Mo(NH)(CO)3 adsorbed on Mo/N-terminated β-Mo2N(001) by rev-vdW-DF2 => longest C–O bond in the adsorbed species 1.36 Å, length of the Mo–N bond in the adsorbed state 2.17 Å, length of the N–H bond in the adsorbed state 1.03 Å
hexagonal Ru (space group P6_3/mmc), 1/3[-12-10](10-10) slip, under 3% tensile strain along the plane's normal, counting the work against that constant stress by RPBE on r2SCAN geometries (remark: not checked against measurements) => unstable stacking energy, atoms relaxed laterally as well as along the fault normal 755 mJ/m²
Si dangling bond (backed by one Ge, one O and one Si) with As in place of the Si near the interface of HfO2/SiO2 on Si0.75Ge0.25(001) strained to Si, 0.6 Å into the Si0.75Ge0.25 from interface 1, the upper (001) face of Si0.75Ge0.25 against SiO2 by TASK (remark: one site in one model; the same calculation in HSE06 missed its lab check) => (0/-2) charge transition level above the VBM of Si0.75Ge0.25 0.76 eV
N-for-O substitution at the (100) 180° domain wall of tetragonal BaTiO3, with a and b clamped to SrTiO3, charge -1, defect at (0.5, 0.5, 0) of the non-polar parent's cell, one defect per 65 Å² of wall, wall moving held flat by LDA on r2SCAN+rVV10 geometries (remark: not checked against measurements; uncorrected for its images' field, which can attract the wall; may not be converged with the cell's length) => Eb (wall step through the defect, easier direction) 0.299 eV, activation energy of the single wall step that crosses the defect, taken in the harder direction 0.300 eV, overall activation energy for the domain wall to cross the defect, easier direction 0.361 eV, overall barrier to wall passage through the defect, higher-barrier direction 0.362 eV
trigonal Ga3Ni2 (space group P-3m1) by RPBE (remark: not checked against measurements) => EPC constant λ 0.199, λtr along the a axis 0.220, transport electron-phonon coupling constant λtr along c 0.199, ωln (log-averaged phonon frequency) 16.5 meV
tetragonal Ir3Si (space group I4/mcm) by RPBE//rev-vdW-DF2 => formation energy per atom -0.37 eV atom⁻¹; vs expt.: formation enthalpy = -36.7 kcal/mol (298 K)
amorphous In-Ga-Zn-O (In:Ga:Zn = 2:1:1), In atom (bonded to 4 O; to 6 O without the defect; 3.35 Å from the defect) at interstitial H (charge -1; as a hydroxyl; nearest metals Zn at 2.5 Å, Zn at 2.6 Å, In at 2.6 Å, In at 2.8 Å and Ga at 2.8 Å) by HSE06 on r2SCAN geometries (remark: such values missed their lab check, which had only other elements; a learned potential made the glass; metals trap two of the electrons, and in HSE06 such forms are almost never as stable as charge +1; includes a lasting rearrangement of the glass) => ¹¹⁵In NQCC (C_Q) -150 MHz
Al(CH3)2Cl* → Al(CH3)2* + Cl* on Ni(111) by harmonic transition-state theory on optB88-vdW//rev-vdW-DF2 (remark: the same calculation in rev-vdW-DF2 missed its lab check on barriers; a bond is so stretched that an adsorbate may be little more than its pieces; a pose with a barely broken bond is lower; the path may not begin at the reactant's pose; it probably has a faster way to split) => log10 kf(200 °C) in s⁻¹ 12.2, log10 kf(300 °C) in s⁻¹ 12.2, log10 kf(400 °C) in s⁻¹ 12.2
an O vacancy near the interface of amorphous SiO2 on amorphous InGaZnO4 (model 2), 6.6 Å into the amorphous InGaZnO4 from interface 1, total charge +1, reaction: H in the O vacancy → the vacancy + H on a nearby anion by HSE06 (remark: one path at one site in one model; not checked against measurements) => ΔE‡ (forward) 1.42 eV
gas-phase reaction InH2(NHtBu) → InH + tBuNH2 by transition-state theory on ωB97M(2)//PBE0-D3(BJ) (remark: not checked against measurements) => log10(k∞/s⁻¹) at 200 °C -9.2, log10(k∞/s⁻¹) at 300 °C -5.3, log10(k∞/s⁻¹) at 400 °C -2.5
hydrogenated amorphous silicon carbonitride (a-SiCN:H, 21 at.% H, Si46N32C26H28 cell), reaction Si-C + H2O → Si-OH + H-C of one molecule with one Si-C bond, at one 1.91 Å bond picked for a low product, with the attacked Si bonded to 2 N and 2 C, and the leaving C to 1 H and 3 Si at angles of 84°, 114° and 122° to the bond by rev-vdW-DF2 on r2SCAN+rVV10 geometries (remark: barely checked against measurements; the glass is a bond-switching model; this glass's gap and easiest reactions may be those of defects; probably about 0.2 eV too low, to judge by coupled cluster on molecules) => relative TS energy ΔETS (w.r.t. the gas-phase reactant and guest-free glass) 0.97 eV, activation energy Ea from the lowest-energy pre-reaction state at the bond 1.60 eV
clean TiN(100), reaction [C6H5N]H* + MoF6 → [C6H5N]MoF5* + HF at a full inhibitor layer of aniline (bound by aniline → C6H6N* + ½ H2; 4.5 per nm²), less one molecule per cell,, 1.78 nm² cell, gas at 10 Pa by transition-state theory on optB88-vdW//r2SCAN+rVV10 (remark: not checked against measurements; from a constrained structure, not a true saddle; the adsorbed precursor is ionized, so this holds only at about one per cell; the top may be a constrained point on the way into the layer; with estimated vibrations) => log10(net TOF / s⁻¹) at 250 °C, without competing reactions 4.2, log10(net TOF / s⁻¹) at 400 °C, without competing reactions 4.1, log10(net TOF / s⁻¹) at 550 °C, without competing reactions 4.1
the reaction CHOH* → CH* + OH* on Si-terminated Mo5Si3(110) by rev-vdW-DF2 (remark: this method missed its lab check) => activation energy from the adsorbed reactant 0.05 eV
atomic F adsorbed on bare Si(111), with adatoms and rest atoms (2×2), coverage 0.65 per nm² by r2SCAN+rVV10 (remark: the gap nearly closes, so it's sensitive to the cell and method; some Bader basins are ill defined) => adsorbate net charge from Bader analysis -0.88 e
t-phase HfO2 (P42/nmc) with 12.5% Fe (cation-site basis) and 3.12% compensating O vacancies (O-site basis), stress-free, one quasi-random Hf28Fe4O62 cell by r2SCAN+rVV10 (remark: not checked against measurements; the tetragonal cell is distorted, and is tetragonal only on average) => mean optical dielectric constant 4.92
melt-quenched amorphous InGaZnO4 (quench rate 270 K/ps), O atom (bonded to 3 In; 3.78 Å from the defect) at an O vacancy holding two H (charge +2; as one H on metal and a hydroxyl; the missing O was bonded to 2 In and 1 Ga; nearest metals Ga at 1.8 Å, In at 2.4 Å, Zn at 2.9 Å, In at 3.0 Å and In at 3.7 Å) by HSE06 on r2SCAN geometries (remark: such values missed their lab check; a learned potential made the glass) => electric quadrupole coupling constant C_Q of the O-17 nucleus 4.16 MHz
gas-phase dissociative electron attachment e⁻ + MoOCl(OiPr) → MoO(OiPr)⁻ + Cl by r2SCAN-D4//ωB97X-D3(BJ) (remark: not checked against measurements) => 0 K thermochemical threshold energy 3.66 eV
amorphous Ga-Zn oxide (Ga:Zn = 2:1), Ga atom (with a share of the trapped electrons; neighbours O at 1.90, 1.98, 2.03 and 2.18 Å; nearest metal Ga at 2.53 Å; 1.55 Å from the defect) at an O vacancy holding one H (charge -1; as H on metal; the missing O was bonded to 3 Ga; nearest metals Ga at 1.4 Å, Ga at 1.6 Å, Ga at 2.2 Å, Ga at 3.4 Å and Zn at 3.4 Å) by LAK ΔSCF on r2SCAN geometries (remark: not checked against measurements; a learned potential made the glass; metals trap two of the electrons, and in HSE06 such forms are almost never as stable as charge +1; without the cell's charged background, about 0.2 eV higher per unit of positive charge) => Ga 2p XPS binding energy shift vs. the mean over Ga atoms in the defect-free film -0.41 eV
CdTe (space group F-43m), shifted antiphase boundary on (110), after sliding sideways from the ideal structure, repeated every 30 Å by r²SCAN (remark: not checked against measurements; a shift away from the gap comes only from the repetition) => computed decrease in band gap 0.016 eV, valence band edge shift with respect to the perfect crystal 0.079 eV, CBM shift relative to the perfect crystal 0.062 eV
gas-phase reaction Cu(NEt2) → Cu + NEt2 by a collision-limit estimate on ωB97M-V//PBE0-D3(BJ) (remark: not checked against measurements) => upper-limit estimate of log10(k∞ / s⁻¹) at T = 200 °C -4.8, upper-limit estimate of log10(k∞ / s⁻¹) at T = 300 °C -1.1, upper-limit estimate of log10(k∞ / s⁻¹) at T = 400 °C 1.5
freestanding HfO2 membrane with (011) faces and 7 cation layers, derived from the monoclinic P21/c polymorph, bare by r2SCAN+rVV10 (remark: not checked against measurements) => mean Bader charge of the cations in cation layer 7 from the higher-vacuum-level face 2.58 e
MoO2Cl2* → MoOCl2* + O* on Mo(110) precovered with 6.2 O/nm², 1.12 nm² cell by RPBE//rev-vdW-DF2 (remark: this method puts whole depositions too far uphill; the layer rearranges into a higher form than its reference, and a lower one may exist; an adsorbed state may be short-lived; it may split as it lands) => reaction energy with each species adsorbed separately 0.02 eV
wurtzite GaN (space group P63mc), Si on N's site, charge -1, atom: Ga with 3 N at 1.96 Å and 1 Si at 2.19 Å, 2.2 Å from the defect by r2SCAN ΔSCF (remark: such values missed their lab check, which had only other elements) => change in gallium 2p binding energy from its perfect-crystal value -1.00 eV, initial-state term of ΔEB(Ga 2p) (defective minus perfect crystal) -0.64 eV, ΔEB(Ga 2p) due to final-state effects (vs. the pristine host) -0.36 eV
SiH3OC(CF3)(CHC(CF3)(O)) surface species on Ir(211) by rev-vdW-DF2 (remark: some starts fell apart, so it may be short-lived) => ZPE change on adsorption -0.02 eV, q_ads (Bader) -0.61 e, change in work function due to adsorption of one adsorbate per 1.82 nm² 0.03 eV, highest harmonic wavenumber of the adsorbate 3066 cm⁻¹